the reaction Co(iPr-amd)2* → Co(iPr-amd)* + iPr-amd* on Si-terminated CoSi2(111) precovered with 5.4 Cl per nm² (1.49 nm² cell, iPr-amd: N,N'-diisopropylacetamidinate) was studied in r²SCAN+rVV10//rev-vdW-DF2 (remark: the same calculation in rev-vdW-DF2 missed its lab check on clean surfaces' barriers; a lower path may have been missed; may be bound too weakly, as this method favours another spin), where its apparent activation energy relative to the gas-phase reactant equals 0.99 eV.

Within LAK on r²SCAN geometries, an In atom (bonded to 5 O; 2.54 Å from the defect) at an O vacancy (charge 0; the missing O was bonded to 3 In; nearest metals In at 1.9 Å, In at 2.0 Å, In at 2.5 Å, Zn at 3.0 Å and Zn at 3.1 Å) in amorphous In-Zn oxide (In:Zn = 2:1) (remark: such values missed their lab check, which had only other elements; a learned potential made the glass) is found to have a ¹¹⁵In NQCC (C_Q) of 214 MHz.

Within LAK on r²SCAN geometries, an O atom (neighbours Zn at 2.15 Å (which has 4 O), In at 2.15 Å (6 O), In at 2.17 Å (5 O), In at 2.31 Å (3 O), Zn at 2.39 Å (5 O); 4.4 Å from the defect) at an O vacancy holding one H (charge 0; as H on metal; the missing O was bonded to 1 In, 1 Ga and 1 Zn; nearest metals Ga at 2.0 Å, In at 2.1 Å, Zn at 2.5 Å, Zn at 3.3 Å and Zn at 3.7 Å) in amorphous 5:1:6 indium-gallium-zinc oxide (remark: not checked against measurements; a learned potential made the glass; it may ionize in a larger cell; this form is never the stable one in HSE06) is found to have a ¹⁷O a<sub>iso</sub> of -48.6 MHz, a smallest-magnitude principal component of the oxygen-17 hyperfine interaction of -37.5 MHz, a ¹⁷O hyperfine principal value (intermediate in magnitude) of -37.7 MHz and a largest-magnitude ¹⁷O A-tensor principal component of -70.5 MHz.

A C atom (bonded to 3 H and N; one of 4 alike) of intact adsorbed Mo(NtBu)2(NMe2)2 on (2×2)-O_hcp/Ru(0001) at θ_O = 0.25 (0.57 nm⁻² coverage) was studied in r²SCAN ΔSCF on r²SCAN+rVV10 geometries (remark: not checked against measurements), where its core-level C 1s binding-energy shift (relative to C bonded to 3 H and N in gaseous Mo(NtBu)2(NMe2)2, after adding the adsorbate-free surface's work function) equals -0.82 eV, its initial-state part of the C 1s shift (relative to C bonded to 3 H and N in gaseous Mo(NtBu)2(NMe2)2, after adding the adsorbate-free surface's work function) equals 1.16 eV and its final-state (screening) part of the C 1s shift (relative to C bonded to 3 H and N in gaseous Mo(NtBu)2(NMe2)2, after adding the adsorbate-free surface's work function) equals -1.98 eV.

Within rev-vdW-DF2, CHCHCCHCHCHCO adsorbed on Rh(100) is found to have a q<sub>Bader</sub>(ads) of -0.96 e, a ΔΦ (after minus before adsorption) at one adsorbate per 1.16 nm² of -0.70 eV and a highest harmonic vibrational frequency of the adsorbate of 3045 1/cm.

An O atom (bonded to 1 Ga and 2 Zn; 3.26 Å from the defect) at an O vacancy (charge 0; the missing O was bonded to 2 In and 1 Zn; nearest metals In at 1.8 Å, Zn at 2.0 Å, In at 2.1 Å, In at 3.5 Å and Ga at 3.5 Å) in amorphous 4:2:3 indium-gallium-zinc oxide was studied in r2SCAN (remark: such values missed their lab check; a learned potential made the glass), where its electric quadrupole coupling constant C_Q of the O-17 nucleus equals 4.29 MHz and its electric field gradient asymmetry parameter equals 0.31.

Within HSE06 ΔSCF on r²SCAN+rVV10 geometries, an F atom (bonded to C; one of 2 alike) of intact adsorbed CHF3 on clean (0001) surface of β-Si<sub>3</sub>N<sub>4</sub> (0.67 nm⁻² coverage) (remark: not checked against measurements; the surface is metastable, as it has a lower form; at best metastable, as a reacted form is lower; less sure, as electrons probably drifted into a level that the hole pulls down) is found to have a F 1s BE shift (reference: F attached to C in CHF<sub>3</sub> vapor) of 0.59 eV.

Within PBEsol on HSE06 geometries, Re replacing Al (Re<sub>Al</sub>) in sapphire (Al<sub>2</sub>O<sub>3</sub>) (spin-1 center in the +2 charge state, symmetry close to C1) is found to have an integrated spin density summed over all Al sites of 0.06 electrons, an integrated spin density summed over all O sites of 0.58 electrons and an integrated spin density summed over all Re sites of 1.36 electrons.

diffusion of the W vacancy along the (112)[1-10] symmetric tilt grain boundary in C11b WSi2 was studied in RPBE (remark: not checked against measurements; may depend on the cell's width), where its migration activation energy E<sub>a</sub>,m parallel to [11-1] equals 3.52 eV, its migration barrier along the easiest direction, referenced to bulk equals -2.23 eV and its migration barrier in the easiest direction minus the bulk's, plus the segregation energy equals -2.97 eV.

Within CCSD(T)//ωB97X-D3(BJ), the gas-phase dissociative electron attachment e⁻ + SnMe3(OSiH3) → SnMe2(OSiH3) + CH3⁻ (remark: not checked against measurements) is found to have a 0 K thermochemical threshold energy of 2.94 eV.

Within harmonic transition-state theory on optB88-vdW//rev-vdW-DF2, (CH₃)₂NNH₂(ads) → CH₃N(CH₂)NH₂(ads) + H(ads) on Ir(111) at a CO precoverage of 7.8 nm⁻² (A = 1.03 nm²) (remark: the same calculation in rev-vdW-DF2 missed its lab check on clean surfaces' barriers; the layer rearranges into a higher form than its reference, and a lower one may exist; may be too fast, as any rise to the separated fragments isn't counted) is found to have a log10 of the forward rate coefficient in s⁻¹ at 200 °C of 1.0, a log10 of the forward rate coefficient in s⁻¹ at 300 °C of 3.1 and a log10 of the forward rate coefficient in s⁻¹ at 400 °C of 4.5.

Within G0W0@ωB97X-D3(BJ)//ωB97X-D3(BJ), gaseous Ga(SiH3)3 (name: tris(silyl)gallium) is found to have a BE of occupied level 1 (levels counted from the highest, degeneracies grouped) of 9.3 eV.

Within transition-state theory on r²SCAN+rVV10 with RPBE's prefactor, an individual Au adatom on Co(0001) at +3% (tensile) in-plane biaxial strain (remark: not checked against measurements; only a scale, as the barrier is under 3 kT) is found to have an adatom hop rate per path along the easy diffusion direction at 250 °C of 8e+10 s⁻¹ and an adatom hop rate per path along the easy diffusion direction at 400 °C of 1.4e+11 s⁻¹.

Within ωB97M-V//r²SCAN+rVV10, the etch step *Hf + *OH + HF(g) + HF(g) → *Hf-F + HF(g) + H2O(g) (HF turning OH into H2O, with a second HF as the proton's relay) on hydroxylated monoclinic HfO2(001), with 7.6 bridging OH per nm² (1.06 nm² cell) (remark: not checked against measurements; a better way to the gas may need less) is found to have an E<sub>des</sub>,total (both gaseous products) of 1.95 eV.

The Ga-vacancy pair (Ga<sub>Hf</sub>–Va<sub>O</sub>) in ordered Hf<sub>0.5</sub>Zr<sub>0.5</sub>O<sub>2</sub> in Pc (polar orthorhombic phase, Hf and Zr in alternate (001) planes, charge -2, spin 1/2, on the O site with 2 Hf and 1 Zr at a mean 2.11 Å, about C1 symmetry, nucleus: Hf with 6 O at 2.03 to 2.33 Å, 3.3 Å from the atom with the most spin) was studied in HSE06, where its net spin within the atom's Voronoi cell equals 0.100 electrons, its local s-channel spin population (PAW-sphere projection) equals 0.001 electrons, its p-orbital spin population in the atom's PAW sphere equals 0.001 electrons and its d contribution to the site's PAW-sphere spin magnetisation equals 0.075 electrons.

Within HISS, a near-interfacial As vacancy in the HfO<sub>2</sub>/GaAs(001) heterostructure (Ga-terminated substrate) (1.8 Å into the GaAs from interface 1, the upper cation-terminated (001) face of GaAs against HfO2, at a site bonded to 4 Ga, Fermi level at the VBM of GaAs, against grey As) (remark: one site in one model; not checked against measurements) is found to have a formation energy of the defect with charge q = +3 of 1.67 eV, a formation energy of the defect with charge q = +2 of 2.22 eV, a formation energy of the defect with charge q = +1 of 2.26 eV, a formation energy of the defect with charge q = 0 of 3.46 eV and a formation energy of the defect with charge q = -1 of 4.61 eV.

Within transition-state theory with Eckart tunneling on ωB97M-V//ωB97X-D3(BJ), the gas-phase oxidative addition TaHCp2 + CH3OH → TaH2(CH3O)Cp2 (remark: this method missed its lab check on rates; needs a change of spin, so may be far slower; may be far slower at low pressure; a path in another spin may be far faster; strong spin-orbit coupling is left out) is found to have a log10 of the high-pressure-limit rate constant (cm³ molecule⁻¹ s⁻¹) for the singlet pathway at 100 °C of -16.3, a log10 of the high-pressure-limit rate constant (cm³ molecule⁻¹ s⁻¹) for the singlet pathway at 200 °C of -16.1, a log10 of the high-pressure-limit rate constant (cm³ molecule⁻¹ s⁻¹) for the singlet pathway at 300 °C of -15.9 and a log10 of the high-pressure-limit rate constant (cm³ molecule⁻¹ s⁻¹) for the singlet pathway at 400 °C of -15.7.

Within r²SCAN+rVV10, a 4-layer stack of WSi2N4 in AbBcBbA BcCaCcB CaAbAaC BcCaCcB stacking (stacking order: bottom → top, anions: uppercase) (remark: not checked against measurements) is found to have a change in average atomic-site electrostatic potential from layer 1 to layer 2 (numbered from the bottom up) of 135.1 mV, an electron transfer into layer 2 from the underlying layer 1 of -2.67 ×10¹² cm⁻², a change in average atomic-site electrostatic potential from layer 2 to layer 3 (numbered from the bottom up) of 130.9 mV, an electron transfer into layer 3 from the underlying layer 2 of -2.70 ×10¹² cm⁻², a change in average atomic-site electrostatic potential from layer 3 to layer 4 (numbered from the bottom up) of -131.7 mV and an electron transfer into layer 4 from the underlying layer 3 of 2.68 ×10¹² cm⁻².

Within r2SCAN, the Mg-Si pair (Mg<sub>In</sub>–Si<sub>In</sub>) in c-In<sub>2</sub>O<sub>3</sub> (charge 0, C1 symmetry, local vibrational mode: the 4th highest of 6 found about its light atoms, mainly a stretch of O-Si) (remark: its lab check passed, but had no case like this; the structure may be metastable in r2SCAN; further local modes may be missing) is found to have a mode frequency (harmonic) of 705 1/cm, an ω<sub>harm</sub> (defect ²⁸Si → ³⁰Si) of 700 1/cm and a harmonic vibrational frequency with ¹⁸O substituted for ¹⁶O at an O site 1.70 Å from the defect Si atom of 691 1/cm.

Within PBEsol, the band of the symmetric C-H stretch of CH3 bonded to three Mo (one mode per cell) at the reacting site after the step NMe2* → NMe* + CH3* (earlier: NMe2 is adsorbed alone) on bare Mo(110) (1.1 nm² cell) (remark: such values missed their lab check in r2SCAN+rVV10; the product may have lower forms) is found to have a harmonic normal-mode frequency of 2618 1/cm.

An O atom (bonded to 2 In and 2 Ga; 3.15 Å from the defect) at an O vacancy holding one H (charge +1; as H on metal; the missing O was bonded to 4 In; nearest metals In at 2.1 Å, In at 2.1 Å, In at 2.4 Å, In at 2.5 Å and Ga at 3.4 Å) in non-crystalline In-Ga oxide of metal composition In:Ga = 2:1 was studied in HSE06 on r²SCAN geometries (remark: such values missed their lab check; a learned potential made the glass), where its electric quadrupole coupling constant C_Q of the O-17 nucleus equals 2.13 MHz.

Within HSE06 ΔSCF, an O atom (bonded to 2 Si at 1.62 Å with an angle of 132°; 3.3 Å from the defect's centre; 2.4 Å into the amorphous SiO2 from the interface) at a Si dangling bond (backed by three Si, a centre of the Pb family) with added F (charge 0; 0.1 Å into the Si0.75Ge0.25 from the interface) in a stack of SiO<sub>2</sub>/Si<sub>0.75</sub>Ge<sub>0.25</sub>(110) strained to Si (remark: atoms' shifts narrowly missed their lab check; one small model of the interface) is found to have an O 1s core-electron binding energy shift (ΔCEBE), zeroed at the interior average of the amorphous SiO<sub>2</sub> film without the defect of -0.37 eV.

Within r²SCAN + transition-state theory with a kT/h prefactor, a Si dangling bond (backed by three Si) near the interface of Al2O3 on Si(001) (0.9 Å into the Si from interface 1, the upper (001) face of Si against Al2O3, total charge -1, reaction: Si-H + H in a bond of the channel → bare Si + H2) (remark: one path at one site in one model; the bonds that change differ from those named; the same calculation in HSE06 missed its lab check) is found to have a log10(k<sub>f</sub>/s⁻¹) with zero-point energy correction at 125 °C of -10.6 and a log10(k<sub>f</sub>/s⁻¹) with zero-point energy correction at 400 °C of -0.7.

a parallel bilayer of CdI2-type ZnBr2 on ZrS2 in AbC BcA stacking (sites lettered from the bottom, anions in capitals, strained to a common lattice) was studied in rev-vdW-DF2 with spin-orbit coupling (remark: not checked against measurements), where its VB edge position at Γ relative to E<sub>vac</sub> on the upper side equals -6.545 eV, its layer 1 character of the valence-band maximum (bottom layer = 1) equals 99 %, its layer 2 character of the valence-band maximum (bottom layer = 1) equals 1 %, its conduction band edge at M with respect to the vacuum level above the slab equals -5.392 eV, its CBM weight on layer 1 from the bottom equals 99 % and its CBM weight on layer 2 from the bottom equals 1 %.